Relaxed structures from a DFT study of these cases:
- a 2-atom In cluster on bare TaC(100)
- a single In adatom on bare TaC(100)
- a 3-atom In cluster on bare TaC(100)
- a 4-atom In cluster on bare TaC(100)
- a 5-atom In cluster on bare TaC(100)
- a 6-atom In cluster on bare TaC(100)

They can include metastable forms and reference structures, such as a clean host or a free molecule. Learned potentials proposed many of the starting structures, and made any amorphous part.

A slab (C52In3Ta52), relaxed in r2SCAN+rVV10 with the first 52 atoms held:
107
Lattice="11.3545 0 0 0 11.3545 0 0 0 25.2" pbc="T T F"
C 0 0 2
Ta 2.184 0.437 2
C 4.367 0.873 2
Ta 6.551 1.31 2
C 8.734 1.747 2
Ta 10.918 2.184 2
C 1.747 2.62 2
Ta 3.93 3.057 2
C 6.114 3.494 2
Ta 8.298 3.93 2
C 10.481 4.367 2
Ta 1.31 4.804 2
C 3.494 5.24 2
Ta 5.677 5.677 2
C 7.861 6.114 2
Ta 10.044 6.551 2
C 0.873 6.987 2
Ta 3.057 7.424 2
C 5.24 7.861 2
Ta 7.424 8.298 2
C 9.608 8.734 2
Ta 0.437 9.171 2
C 2.62 9.608 2
Ta 4.804 10.044 2
C 6.987 10.481 2
Ta 9.171 10.918 2
Ta 0 0 4.227
C 2.184 0.437 4.227
Ta 4.367 0.873 4.227
C 6.551 1.31 4.227
Ta 8.734 1.747 4.227
C 10.918 2.184 4.227
Ta 1.747 2.62 4.227
C 3.93 3.057 4.227
Ta 6.114 3.494 4.227
C 8.298 3.93 4.227
Ta 10.481 4.367 4.227
C 1.31 4.804 4.227
Ta 3.494 5.24 4.227
C 5.677 5.677 4.227
Ta 7.861 6.114 4.227
C 10.044 6.551 4.227
Ta 0.873 6.987 4.227
C 3.057 7.424 4.227
Ta 5.24 7.861 4.227
C 7.424 8.298 4.227
Ta 9.608 8.734 4.227
C 0.437 9.171 4.227
Ta 2.62 9.608 4.227
C 4.804 10.044 4.227
Ta 6.987 10.481 4.227
C 9.171 10.918 4.227
Ta 2.182 0.438 6.393
Ta 6.558 1.313 6.407
Ta 10.906 2.188 6.404
Ta 3.938 3.07 6.406
Ta 1.31 4.805 6.398
Ta 10.039 6.545 6.414
Ta 3.068 7.417 6.41
Ta 0.428 9.167 6.394
Ta 4.818 10.037 6.404
Ta 9.16 10.917 6.404
C 11.35 0 6.477
C 4.368 0.873 6.473
C 8.731 1.746 6.489
C 1.746 2.622 6.478
C 6.116 3.497 6.481
Ta 8.289 3.937 6.469
C 10.482 4.368 6.483
C 3.496 5.242 6.49
Ta 5.69 5.684 6.452
C 7.861 6.113 6.467
C 0.874 6.986 6.474
C 5.244 7.861 6.482
Ta 7.424 8.287 6.464
C 9.61 8.731 6.485
C 2.621 9.608 6.472
C 6.987 10.481 6.489
Ta -0.001 0.003 8.547
Ta 4.359 0.866 8.544
Ta 1.749 2.612 8.548
Ta 0.877 6.994 8.547
Ta 2.611 9.612 8.541
Ta 8.739 1.729 8.585
Ta 6.091 3.461 8.59
Ta 10.512 4.372 8.579
Ta 3.472 5.234 8.584
C 5.685 5.68 8.643
Ta 7.9 6.121 8.588
Ta 5.208 7.882 8.591
Ta 9.632 8.743 8.579
Ta 6.978 10.499 8.584
C 2.18 0.439 8.719
C 6.538 1.3 8.729
C 10.923 2.175 8.713
C 3.922 3.05 8.714
C 8.294 3.931 8.671
C 1.314 4.804 8.735
C 10.068 6.554 8.708
C 3.052 7.432 8.714
C 7.424 8.294 8.67
C 0.44 9.172 8.726
C 4.788 10.051 8.718
C 9.177 10.924 8.721
In 8.362 3.898 11.048
In 5.759 5.692 11.021
In 7.467 8.352 11.051

A slab (C52In3Ta52), relaxed in RPBE with the first 52 atoms held:
107
Lattice="11.3545 0 0 0 11.3545 0 0 0 25.2" pbc="T T F"
C 0 0 2
Ta 2.184 0.437 2
C 4.367 0.873 2
Ta 6.551 1.31 2
C 8.734 1.747 2
Ta 10.918 2.184 2
C 1.747 2.62 2
Ta 3.93 3.057 2
C 6.114 3.494 2
Ta 8.298 3.93 2
C 10.481 4.367 2
Ta 1.31 4.804 2
C 3.494 5.24 2
Ta 5.677 5.677 2
C 7.861 6.114 2
Ta 10.044 6.551 2
C 0.873 6.987 2
Ta 3.057 7.424 2
C 5.24 7.861 2
Ta 7.424 8.298 2
C 9.608 8.734 2
Ta 0.437 9.171 2
C 2.62 9.608 2
Ta 4.804 10.044 2
C 6.987 10.481 2
Ta 9.171 10.918 2
Ta 0 0 4.227
C 2.184 0.437 4.227
Ta 4.367 0.873 4.227
C 6.551 1.31 4.227
Ta 8.734 1.747 4.227
C 10.918 2.184 4.227
Ta 1.747 2.62 4.227
C 3.93 3.057 4.227
Ta 6.114 3.494 4.227
C 8.298 3.93 4.227
Ta 10.481 4.367 4.227
C 1.31 4.804 4.227
Ta 3.494 5.24 4.227
C 5.677 5.677 4.227
Ta 7.861 6.114 4.227
C 10.044 6.551 4.227
Ta 0.873 6.987 4.227
C 3.057 7.424 4.227
Ta 5.24 7.861 4.227
C 7.424 8.298 4.227
Ta 9.608 8.734 4.227
C 0.437 9.171 4.227
Ta 2.62 9.608 4.227
C 4.804 10.044 4.227
Ta 6.987 10.481 4.227
C 9.171 10.918 4.227
Ta 2.177 0.427 6.439
Ta 6.561 1.307 6.437
Ta 10.913 2.179 6.437
Ta 3.933 3.055 6.426
Ta 8.306 3.931 6.436
Ta 1.3 4.81 6.436
Ta 5.684 5.681 6.425
Ta 3.047 7.429 6.441
Ta 7.431 8.302 6.443
Ta 4.804 10.044 6.428
C 4.368 0.872 6.504
C 8.737 1.747 6.516
C 1.747 2.621 6.5
C 6.117 3.494 6.503
C 10.482 4.366 6.516
C 3.494 5.24 6.499
C 7.86 6.117 6.514
Ta 10.047 6.559 6.491
C 0.871 6.988 6.515
C 5.241 7.862 6.5
C 9.608 8.734 6.506
Ta 0.428 9.166 6.481
C 2.619 9.607 6.517
C 6.987 10.48 6.512
Ta 9.18 10.912 6.494
C -0.001 11.352 6.514
Ta 0.019 0.028 8.647
Ta 4.367 0.88 8.603
Ta 8.73 1.764 8.635
Ta 1.754 2.625 8.599
Ta 6.115 3.493 8.602
Ta 10.489 4.349 8.634
Ta 3.5 5.237 8.597
Ta 7.839 6.108 8.63
Ta 0.9 6.969 8.649
Ta 5.237 7.855 8.6
Ta 2.64 9.613 8.637
Ta 6.962 10.475 8.63
Ta 9.579 8.729 8.651
C 0.432 9.169 8.721
C 2.193 0.444 8.785
C 6.546 1.319 8.785
C 10.93 2.192 8.797
C 3.934 3.055 8.79
C 8.292 3.926 8.791
C 1.324 4.796 8.789
C 5.673 5.677 8.795
C 10.043 6.551 8.753
C 3.064 7.416 8.784
C 7.402 8.295 8.78
C 4.802 10.045 8.801
C 9.173 10.919 8.754
In 9.985 6.461 11.229
In 0.439 9.172 11.187
In 9.083 10.98 11.227

A slab (C52In3Ta52), relaxed in PBEsol with the first 52 atoms held:
107
Lattice="11.3545 0 0 0 11.3545 0 0 0 25.2" pbc="T T F"
C 0 0 2
Ta 2.184 0.437 2
C 4.367 0.873 2
Ta 6.551 1.31 2
C 8.734 1.747 2
Ta 10.918 2.184 2
C 1.747 2.62 2
Ta 3.93 3.057 2
C 6.114 3.494 2
Ta 8.298 3.93 2
C 10.481 4.367 2
Ta 1.31 4.804 2
C 3.494 5.24 2
Ta 5.677 5.677 2
C 7.861 6.114 2
Ta 10.044 6.551 2
C 0.873 6.987 2
Ta 3.057 7.424 2
C 5.24 7.861 2
Ta 7.424 8.298 2
C 9.608 8.734 2
Ta 0.437 9.171 2
C 2.62 9.608 2
Ta 4.804 10.044 2
C 6.987 10.481 2
Ta 9.171 10.918 2
Ta 0 0 4.227
C 2.184 0.437 4.227
Ta 4.367 0.873 4.227
C 6.551 1.31 4.227
Ta 8.734 1.747 4.227
C 10.918 2.184 4.227
Ta 1.747 2.62 4.227
C 3.93 3.057 4.227
Ta 6.114 3.494 4.227
C 8.298 3.93 4.227
Ta 10.481 4.367 4.227
C 1.31 4.804 4.227
Ta 3.494 5.24 4.227
C 5.677 5.677 4.227
Ta 7.861 6.114 4.227
C 10.044 6.551 4.227
Ta 0.873 6.987 4.227
C 3.057 7.424 4.227
Ta 5.24 7.861 4.227
C 7.424 8.298 4.227
Ta 9.608 8.734 4.227
C 0.437 9.171 4.227
Ta 2.62 9.608 4.227
C 4.804 10.044 4.227
Ta 6.987 10.481 4.227
C 9.171 10.918 4.227
Ta 2.177 0.425 6.398
Ta 6.562 1.307 6.399
Ta 10.91 2.181 6.398
Ta 3.931 3.056 6.387
Ta 8.305 3.933 6.399
Ta 1.297 4.809 6.397
Ta 5.682 5.681 6.388
Ta 10.043 6.559 6.441
Ta 3.046 7.43 6.4
Ta 7.427 8.303 6.403
Ta 0.425 9.164 6.436
Ta 4.802 10.043 6.391
Ta 9.177 10.917 6.443
C 4.369 0.873 6.462
C 8.736 1.752 6.472
C 1.745 2.619 6.457
C 6.117 3.494 6.46
C 10.481 4.367 6.472
C 3.49 5.241 6.456
C 7.856 6.118 6.468
C 0.869 6.986 6.464
C 5.239 7.862 6.457
C 9.605 8.737 6.451
C 2.618 9.607 6.473
C 6.984 10.479 6.467
C 11.352 11.352 6.463
Ta 4.365 0.881 8.526
Ta 1.754 2.626 8.523
Ta 6.114 3.493 8.526
Ta 3.5 5.237 8.52
Ta 5.235 7.855 8.525
Ta 0.02 0.031 8.561
Ta 8.729 1.764 8.56
Ta 10.489 4.351 8.559
Ta 7.837 6.107 8.554
C 10.044 6.555 8.643
Ta 0.902 6.968 8.562
Ta 9.57 8.729 8.558
C 0.426 9.168 8.626
Ta 2.638 9.614 8.56
Ta 6.959 10.475 8.554
C 9.175 10.918 8.643
C 2.191 0.444 8.694
C 6.545 1.319 8.693
C 10.929 2.193 8.705
C 3.933 3.055 8.697
C 8.291 3.926 8.7
C 1.323 4.797 8.696
C 5.673 5.677 8.702
C 3.061 7.417 8.693
C 7.401 8.296 8.689
C 4.799 10.045 8.709
In 9.997 6.493 11.012
In 0.354 9.156 10.989
In 9.104 10.953 11.01

A slab (C52In4Ta52), relaxed in r2SCAN+rVV10 with the first 52 atoms held:
108
Lattice="11.3545 0 0 0 11.3545 0 0 0 25.2" pbc="T T F"
C 0 0 2
Ta 2.184 0.437 2
C 4.367 0.873 2
Ta 6.551 1.31 2
C 8.734 1.747 2
Ta 10.918 2.184 2
C 1.747 2.62 2
Ta 3.93 3.057 2
C 6.114 3.494 2
Ta 8.298 3.93 2
C 10.481 4.367 2
Ta 1.31 4.804 2
C 3.494 5.24 2
Ta 5.677 5.677 2
C 7.861 6.114 2
Ta 10.044 6.551 2
C 0.873 6.987 2
Ta 3.057 7.424 2
C 5.24 7.861 2
Ta 7.424 8.298 2
C 9.608 8.734 2
Ta 0.437 9.171 2
C 2.62 9.608 2
Ta 4.804 10.044 2
C 6.987 10.481 2
Ta 9.171 10.918 2
Ta 0 0 4.227
C 2.184 0.437 4.227
Ta 4.367 0.873 4.227
C 6.551 1.31 4.227
Ta 8.734 1.747 4.227
C 10.918 2.184 4.227
Ta 1.747 2.62 4.227
C 3.93 3.057 4.227
Ta 6.114 3.494 4.227
C 8.298 3.93 4.227
Ta 10.481 4.367 4.227
C 1.31 4.804 4.227
Ta 3.494 5.24 4.227
C 5.677 5.677 4.227
Ta 7.861 6.114 4.227
C 10.044 6.551 4.227
Ta 0.873 6.987 4.227
C 3.057 7.424 4.227
Ta 5.24 7.861 4.227
C 7.424 8.298 4.227
Ta 9.608 8.734 4.227
C 0.437 9.171 4.227
Ta 2.62 9.608 4.227
C 4.804 10.044 4.227
Ta 6.987 10.481 4.227
C 9.171 10.918 4.227
Ta 2.171 0.443 6.406
Ta 6.558 1.323 6.406
Ta 3.93 3.068 6.41
Ta 5.678 5.665 6.409
Ta 3.05 7.411 6.406
Ta 7.437 8.291 6.406
Ta 0.425 9.17 6.41
Ta 4.804 10.044 6.386
Ta 9.183 10.918 6.41
C 0 -0.001 6.488
C 4.368 0.875 6.476
C 8.736 1.75 6.479
Ta 10.912 2.187 6.453
C 1.744 2.622 6.479
C 6.114 3.494 6.488
Ta 8.302 3.937 6.453
C 10.482 4.367 6.459
Ta 1.307 4.797 6.453
C 3.495 5.24 6.488
C 7.864 6.113 6.479
Ta 10.051 6.547 6.453
C 0.872 6.984 6.479
C 5.24 7.859 6.476
C 9.608 8.735 6.488
C 2.618 9.608 6.476
C 6.99 10.481 6.476
Ta 4.373 0.866 8.546
Ta 5.236 7.868 8.546
Ta 2.628 9.613 8.546
Ta 6.98 10.476 8.546
Ta 8.715 1.713 8.582
Ta 1.781 2.601 8.582
Ta 6.096 3.483 8.588
Ta 10.481 4.367 8.586
Ta 3.513 5.251 8.588
Ta 7.827 6.133 8.582
Ta 0.893 7.021 8.582
Ta 9.598 8.753 8.588
Ta 0.011 11.336 8.588
C 2.193 0.431 8.717
C 6.545 1.3 8.717
C 10.917 2.182 8.662
C 3.938 3.048 8.728
C 8.297 3.931 8.662
C 1.311 4.803 8.662
C 5.67 5.686 8.728
C 10.046 6.551 8.662
C 3.063 7.433 8.717
C 7.415 8.303 8.717
C 0.446 9.178 8.729
C 4.804 10.044 8.723
C 9.162 10.91 8.729
In 10.925 2.149 11.066
In 8.26 3.922 11.068
In 1.347 4.811 11.068
In 10.037 6.584 11.066

A slab (C52In4Ta52), relaxed in r2SCAN+rVV10 with the first 52 atoms held:
108
Lattice="11.3545 0 0 0 11.3545 0 0 0 25.2" pbc="T T F"
C 0 0 2
Ta 2.184 0.437 2
C 4.367 0.873 2
Ta 6.551 1.31 2
C 8.734 1.747 2
Ta 10.918 2.184 2
C 1.747 2.62 2
Ta 3.93 3.057 2
C 6.114 3.494 2
Ta 8.298 3.93 2
C 10.481 4.367 2
Ta 1.31 4.804 2
C 3.494 5.24 2
Ta 5.677 5.677 2
C 7.861 6.114 2
Ta 10.044 6.551 2
C 0.873 6.987 2
Ta 3.057 7.424 2
C 5.24 7.861 2
Ta 7.424 8.298 2
C 9.608 8.734 2
Ta 0.437 9.171 2
C 2.62 9.608 2
Ta 4.804 10.044 2
C 6.987 10.481 2
Ta 9.171 10.918 2
Ta 0 0 4.227
C 2.184 0.437 4.227
Ta 4.367 0.873 4.227
C 6.551 1.31 4.227
Ta 8.734 1.747 4.227
C 10.918 2.184 4.227
Ta 1.747 2.62 4.227
C 3.93 3.057 4.227
Ta 6.114 3.494 4.227
C 8.298 3.93 4.227
Ta 10.481 4.367 4.227
C 1.31 4.804 4.227
Ta 3.494 5.24 4.227
C 5.677 5.677 4.227
Ta 7.861 6.114 4.227
C 10.044 6.551 4.227
Ta 0.873 6.987 4.227
C 3.057 7.424 4.227
Ta 5.24 7.861 4.227
C 7.424 8.298 4.227
Ta 9.608 8.734 4.227
C 0.437 9.171 4.227
Ta 2.62 9.608 4.227
C 4.804 10.044 4.227
Ta 6.987 10.481 4.227
C 9.171 10.918 4.227
Ta 2.183 0.428 6.399
Ta 10.919 2.169 6.4
Ta 3.949 3.052 6.405
Ta 8.286 3.925 6.401
Ta 1.313 4.803 6.39
Ta 5.676 5.681 6.401
Ta 10.031 6.563 6.393
Ta 3.071 7.428 6.399
Ta 0.426 9.183 6.402
Ta 4.829 10.03 6.446
C 0.002 0 6.49
C 4.373 0.867 6.484
Ta 6.564 1.31 6.46
C 8.74 1.752 6.482
C 1.753 2.616 6.475
C 6.115 3.495 6.489
C 10.481 4.369 6.468
C 3.493 5.237 6.478
C 7.854 6.118 6.485
C 0.87 6.99 6.472
C 5.237 7.857 6.464
Ta 7.394 8.316 6.451
C 9.596 8.737 6.487
C 2.622 9.605 6.485
C 6.992 10.488 6.47
Ta 9.168 10.923 6.462
Ta 1.745 2.625 8.543
Ta 10.492 4.385 8.536
Ta 0.875 6.987 8.538
Ta 0.034 0.004 8.598
Ta 4.333 0.861 8.572
Ta 8.78 1.815 8.587
Ta 6.104 3.521 8.598
Ta 3.478 5.225 8.55
Ta 7.865 6.107 8.557
Ta 5.207 7.811 8.593
Ta 9.612 8.701 8.577
Ta 2.616 9.595 8.559
Ta 7.003 10.511 8.609
C 2.184 0.438 8.74
C 6.553 1.299 8.657
C 10.931 2.203 8.713
C 3.925 3.061 8.71
C 8.313 3.948 8.717
C 1.312 4.803 8.715
C 5.67 5.665 8.723
C 10.044 6.55 8.729
C 3.042 7.415 8.716
C 7.431 8.285 8.743
C 0.442 9.163 8.715
C 4.783 10.049 8.742
C 9.161 10.913 8.656
In 6.584 1.587 10.983
In 9.394 11.048 10.978
In 6.037 8.949 11.101
In 7.237 10.86 12.989

A slab (C52In4Ta52), relaxed in RPBE with the first 52 atoms held:
108
Lattice="11.3545 0 0 0 11.3545 0 0 0 25.2" pbc="T T F"
C 0 0 2
Ta 2.184 0.437 2
C 4.367 0.873 2
Ta 6.551 1.31 2
C 8.734 1.747 2
Ta 10.918 2.184 2
C 1.747 2.62 2
Ta 3.93 3.057 2
C 6.114 3.494 2
Ta 8.298 3.93 2
C 10.481 4.367 2
Ta 1.31 4.804 2
C 3.494 5.24 2
Ta 5.677 5.677 2
C 7.861 6.114 2
Ta 10.044 6.551 2
C 0.873 6.987 2
Ta 3.057 7.424 2
C 5.24 7.861 2
Ta 7.424 8.298 2
C 9.608 8.734 2
Ta 0.437 9.171 2
C 2.62 9.608 2
Ta 4.804 10.044 2
C 6.987 10.481 2
Ta 9.171 10.918 2
Ta 0 0 4.227
C 2.184 0.437 4.227
Ta 4.367 0.873 4.227
C 6.551 1.31 4.227
Ta 8.734 1.747 4.227
C 10.918 2.184 4.227
Ta 1.747 2.62 4.227
C 3.93 3.057 4.227
Ta 6.114 3.494 4.227
C 8.298 3.93 4.227
Ta 10.481 4.367 4.227
C 1.31 4.804 4.227
Ta 3.494 5.24 4.227
C 5.677 5.677 4.227
Ta 7.861 6.114 4.227
C 10.044 6.551 4.227
Ta 0.873 6.987 4.227
C 3.057 7.424 4.227
Ta 5.24 7.861 4.227
C 7.424 8.298 4.227
Ta 9.608 8.734 4.227
C 0.437 9.171 4.227
Ta 2.62 9.608 4.227
C 4.804 10.044 4.227
Ta 6.987 10.481 4.227
C 9.171 10.918 4.227
Ta 2.173 0.443 6.437
Ta 6.557 1.321 6.437
Ta 3.928 3.064 6.439
Ta 5.68 5.67 6.439
Ta 3.051 7.413 6.437
Ta 7.434 8.292 6.437
Ta 0.43 9.168 6.439
Ta 4.804 10.044 6.419
Ta 9.178 10.921 6.439
C 0 -0.001 6.514
C 4.367 0.874 6.502
C 8.735 1.75 6.512
Ta 10.913 2.188 6.483
C 1.744 2.621 6.512
C 6.114 3.494 6.514
Ta 8.302 3.936 6.483
C 10.481 4.367 6.501
Ta 1.306 4.799 6.482
C 3.494 5.24 6.514
C 7.864 6.113 6.512
Ta 10.049 6.546 6.483
C 0.873 6.984 6.512
C 5.24 7.86 6.502
C 9.608 8.735 6.514
C 2.619 9.608 6.502
C 6.989 10.481 6.502
Ta 4.37 0.867 8.599
Ta 8.718 1.721 8.64
Ta 1.773 2.604 8.64
Ta 6.094 3.485 8.636
Ta 3.513 5.25 8.636
Ta 7.835 6.13 8.64
Ta 0.89 7.013 8.64
Ta 5.237 7.868 8.599
Ta 9.599 8.754 8.636
Ta 2.627 9.611 8.599
Ta 6.981 10.478 8.599
Ta 0.009 11.335 8.636
C 10.917 2.181 8.743
C 8.295 3.932 8.743
Ta 10.481 4.367 8.654
C 1.313 4.803 8.743
C 10.046 6.554 8.743
C 2.192 0.429 8.787
C 6.543 1.301 8.787
C 3.937 3.048 8.797
C 5.671 5.686 8.797
C 3.065 7.433 8.787
C 7.415 8.305 8.787
C 0.446 9.178 8.797
C 4.804 10.044 8.792
C 9.162 10.911 8.797
In 10.935 2.088 11.245
In 8.199 3.912 11.245
In 1.41 4.822 11.246
In 10.026 6.647 11.246

A slab (C52In4Ta52), relaxed in PBEsol with the first 52 atoms held:
108
Lattice="11.3545 0 0 0 11.3545 0 0 0 25.2" pbc="T T F"
C 0 0 2
Ta 2.184 0.437 2
C 4.367 0.873 2
Ta 6.551 1.31 2
C 8.734 1.747 2
Ta 10.918 2.184 2
C 1.747 2.62 2
Ta 3.93 3.057 2
C 6.114 3.494 2
Ta 8.298 3.93 2
C 10.481 4.367 2
Ta 1.31 4.804 2
C 3.494 5.24 2
Ta 5.677 5.677 2
C 7.861 6.114 2
Ta 10.044 6.551 2
C 0.873 6.987 2
Ta 3.057 7.424 2
C 5.24 7.861 2
Ta 7.424 8.298 2
C 9.608 8.734 2
Ta 0.437 9.171 2
C 2.62 9.608 2
Ta 4.804 10.044 2
C 6.987 10.481 2
Ta 9.171 10.918 2
Ta 0 0 4.227
C 2.184 0.437 4.227
Ta 4.367 0.873 4.227
C 6.551 1.31 4.227
Ta 8.734 1.747 4.227
C 10.918 2.184 4.227
Ta 1.747 2.62 4.227
C 3.93 3.057 4.227
Ta 6.114 3.494 4.227
C 8.298 3.93 4.227
Ta 10.481 4.367 4.227
C 1.31 4.804 4.227
Ta 3.494 5.24 4.227
C 5.677 5.677 4.227
Ta 7.861 6.114 4.227
C 10.044 6.551 4.227
Ta 0.873 6.987 4.227
C 3.057 7.424 4.227
Ta 5.24 7.861 4.227
C 7.424 8.298 4.227
Ta 9.608 8.734 4.227
C 0.437 9.171 4.227
Ta 2.62 9.608 4.227
C 4.804 10.044 4.227
Ta 6.987 10.481 4.227
C 9.171 10.918 4.227
Ta 2.171 0.442 6.398
Ta 6.555 1.323 6.398
Ta 10.912 2.187 6.437
Ta 3.93 3.067 6.401
Ta 8.3 3.936 6.437
C 10.48 4.367 6.444
Ta 1.307 4.799 6.437
Ta 5.676 5.667 6.401
Ta 10.049 6.548 6.437
Ta 3.052 7.412 6.398
Ta 7.436 8.293 6.398
Ta 0.426 9.172 6.401
Ta 4.803 10.044 6.382
Ta 9.181 10.917 6.401
C 11.353 0 6.471
C 4.365 0.875 6.459
C 8.734 1.748 6.463
C 1.745 2.621 6.462
C 6.113 3.495 6.471
C 3.493 5.24 6.471
C 7.862 6.114 6.462
C 0.873 6.986 6.462
C 5.242 7.859 6.459
C 9.608 8.735 6.471
C 2.618 9.606 6.459
C 6.989 10.483 6.459
Ta 4.371 0.866 8.523
Ta 5.236 7.869 8.523
Ta 2.627 9.612 8.523
Ta 6.979 10.477 8.523
Ta 8.716 1.717 8.557
C 10.915 2.184 8.64
Ta 1.777 2.602 8.557
Ta 6.096 3.484 8.562
C 8.297 3.932 8.64
Ta 10.481 4.367 8.555
C 1.309 4.802 8.64
Ta 3.511 5.25 8.562
Ta 7.83 6.132 8.557
C 10.046 6.55 8.64
Ta 0.891 7.018 8.557
Ta 9.598 8.752 8.563
Ta 0.009 11.337 8.563
C 2.192 0.43 8.696
C 6.544 1.302 8.696
C 3.937 3.048 8.706
C 5.67 5.686 8.706
C 3.063 7.433 8.696
C 7.415 8.304 8.696
C 0.445 9.178 8.706
C 4.803 10.044 8.701
C 9.162 10.911 8.706
In 10.925 2.146 11.03
In 8.263 3.924 11.03
In 1.344 4.811 11.03
In 10.037 6.589 11.03

A slab (C52In4Ta52), relaxed in RPBE with the first 52 atoms held:
108
Lattice="11.3545 0 0 0 11.3545 0 0 0 25.2" pbc="T T F"
C 0 0 2
Ta 2.184 0.437 2
C 4.367 0.873 2
Ta 6.551 1.31 2
C 8.734 1.747 2
Ta 10.918 2.184 2
C 1.747 2.62 2
Ta 3.93 3.057 2
C 6.114 3.494 2
Ta 8.298 3.93 2
C 10.481 4.367 2
Ta 1.31 4.804 2
C 3.494 5.24 2
Ta 5.677 5.677 2
C 7.861 6.114 2
Ta 10.044 6.551 2
C 0.873 6.987 2
Ta 3.057 7.424 2
C 5.24 7.861 2
Ta 7.424 8.298 2
C 9.608 8.734 2
Ta 0.437 9.171 2
C 2.62 9.608 2
Ta 4.804 10.044 2
C 6.987 10.481 2
Ta 9.171 10.918 2
Ta 0 0 4.227
C 2.184 0.437 4.227
Ta 4.367 0.873 4.227
C 6.551 1.31 4.227
Ta 8.734 1.747 4.227
C 10.918 2.184 4.227
Ta 1.747 2.62 4.227
C 3.93 3.057 4.227
Ta 6.114 3.494 4.227
C 8.298 3.93 4.227
Ta 10.481 4.367 4.227
C 1.31 4.804 4.227
Ta 3.494 5.24 4.227
C 5.677 5.677 4.227
Ta 7.861 6.114 4.227
C 10.044 6.551 4.227
Ta 0.873 6.987 4.227
C 3.057 7.424 4.227
Ta 5.24 7.861 4.227
C 7.424 8.298 4.227
Ta 9.608 8.734 4.227
C 0.437 9.171 4.227
Ta 2.62 9.608 4.227
C 4.804 10.044 4.227
Ta 6.987 10.481 4.227
C 9.171 10.918 4.227
Ta 2.185 0.429 6.438
Ta 10.912 2.173 6.438
Ta 3.941 3.052 6.438
Ta 8.289 3.929 6.44
Ta 1.31 4.804 6.419
Ta 5.686 5.679 6.44
Ta 10.033 6.556 6.439
Ta 3.062 7.433 6.435
Ta 0.434 9.179 6.44
C 0 -0.001 6.514
C 4.37 0.872 6.51
Ta 6.556 1.306 6.484
C 8.733 1.744 6.511
C 1.747 2.619 6.502
C 6.114 3.494 6.515
C 10.48 4.367 6.502
C 3.495 5.241 6.502
C 7.86 6.114 6.515
C 0.873 6.988 6.502
C 5.241 7.864 6.51
Ta 7.42 8.301 6.484
C 9.605 8.735 6.51
C 2.62 9.608 6.515
Ta 4.809 10.05 6.479
C 6.987 10.481 6.5
Ta 9.167 10.912 6.484
Ta 0.02 0.01 8.636
Ta 4.341 0.888 8.638
Ta 8.75 1.772 8.637
Ta 1.745 2.628 8.599
Ta 6.105 3.512 8.637
Ta 10.486 4.369 8.599
Ta 3.488 5.238 8.599
Ta 7.869 6.096 8.638
Ta 0.876 6.98 8.599
Ta 5.223 7.836 8.637
Ta 9.634 8.719 8.638
Ta 2.601 9.599 8.636
C 6.552 1.312 8.741
C 7.423 8.295 8.741
C 4.801 10.045 8.742
Ta 6.987 10.48 8.654
C 9.173 10.917 8.745
C 2.176 0.445 8.797
C 10.925 2.192 8.787
C 3.921 3.065 8.787
C 8.306 3.938 8.798
C 1.31 4.804 8.793
C 5.668 5.67 8.797
C 10.054 6.543 8.787
C 3.049 7.415 8.787
C 0.444 9.162 8.797
In 6.524 1.411 11.243
In 7.436 8.199 11.24
In 4.705 10.027 11.242
In 9.261 10.935 11.245

A slab (C52In4Ta52), relaxed in PBEsol with the first 52 atoms held:
108
Lattice="11.3545 0 0 0 11.3545 0 0 0 25.2" pbc="T T F"
C 0 0 2
Ta 2.184 0.437 2
C 4.367 0.873 2
Ta 6.551 1.31 2
C 8.734 1.747 2
Ta 10.918 2.184 2
C 1.747 2.62 2
Ta 3.93 3.057 2
C 6.114 3.494 2
Ta 8.298 3.93 2
C 10.481 4.367 2
Ta 1.31 4.804 2
C 3.494 5.24 2
Ta 5.677 5.677 2
C 7.861 6.114 2
Ta 10.044 6.551 2
C 0.873 6.987 2
Ta 3.057 7.424 2
C 5.24 7.861 2
Ta 7.424 8.298 2
C 9.608 8.734 2
Ta 0.437 9.171 2
C 2.62 9.608 2
Ta 4.804 10.044 2
C 6.987 10.481 2
Ta 9.171 10.918 2
Ta 0 0 4.227
C 2.184 0.437 4.227
Ta 4.367 0.873 4.227
C 6.551 1.31 4.227
Ta 8.734 1.747 4.227
C 10.918 2.184 4.227
Ta 1.747 2.62 4.227
C 3.93 3.057 4.227
Ta 6.114 3.494 4.227
C 8.298 3.93 4.227
Ta 10.481 4.367 4.227
C 1.31 4.804 4.227
Ta 3.494 5.24 4.227
C 5.677 5.677 4.227
Ta 7.861 6.114 4.227
C 10.044 6.551 4.227
Ta 0.873 6.987 4.227
C 3.057 7.424 4.227
Ta 5.24 7.861 4.227
C 7.424 8.298 4.227
Ta 9.608 8.734 4.227
C 0.437 9.171 4.227
Ta 2.62 9.608 4.227
C 4.804 10.044 4.227
Ta 6.987 10.481 4.227
C 9.171 10.918 4.227
Ta 2.184 0.429 6.391
Ta 6.56 1.31 6.44
Ta 10.921 2.171 6.392
Ta 3.946 3.051 6.397
Ta 8.287 3.927 6.393
Ta 1.312 4.802 6.385
Ta 5.675 5.68 6.393
Ta 10.033 6.561 6.387
Ta 3.068 7.427 6.392
C 5.237 7.858 6.449
Ta 7.397 8.314 6.436
Ta 0.427 9.18 6.395
Ta 4.826 10.033 6.432
C 6.992 10.489 6.449
Ta 9.169 10.921 6.442
C 0.003 0 6.471
C 4.372 0.867 6.467
C 8.74 1.752 6.463
C 1.753 2.616 6.458
C 6.115 3.496 6.47
C 10.48 4.368 6.453
C 3.493 5.237 6.461
C 7.855 6.119 6.468
C 0.87 6.989 6.456
C 9.596 8.736 6.469
C 2.622 9.605 6.467
Ta 4.335 0.862 8.548
Ta 1.746 2.624 8.522
Ta 10.489 4.382 8.516
Ta 3.48 5.226 8.528
Ta 7.863 6.107 8.534
Ta 0.875 6.986 8.518
Ta 2.615 9.596 8.536
Ta 0.032 0.004 8.565
C 6.557 1.302 8.636
Ta 8.775 1.808 8.557
Ta 6.105 3.52 8.566
Ta 5.208 7.816 8.562
Ta 9.614 8.702 8.553
Ta 7.002 10.51 8.57
C 9.163 10.917 8.636
C 2.184 0.438 8.714
C 10.931 2.2 8.695
C 3.925 3.061 8.691
C 8.311 3.946 8.698
C 1.311 4.802 8.694
C 5.67 5.667 8.7
C 10.044 6.548 8.705
C 3.043 7.415 8.694
C 7.429 8.286 8.728
C 0.442 9.163 8.696
C 4.785 10.047 8.727
In 6.544 1.532 10.942
In 9.351 10.993 10.94
In 6.079 8.968 11.056
In 7.245 10.877 13.001
